Calculated properties

bare RuAl(110), surface Ru atom (bonded to H, 6 Al and 4 Ru, and to As of the adsorbate; 0.1 Å above the adsorbate-free surface's top heavy atom; one of 2 alike) beside reacted AsH3 (split into AsH (on Al and Ru) and 2 × H (on Ru)), coverage 1.00 per nm²
functional: RPBE ΔSCF on r2SCAN+rVV10 geometries
remark: its lab check passed, but had no case like this; other products may be lower
core-level Ru 3d5/2 binding-energy shift (relative to the substrate's own line): 0.32 eV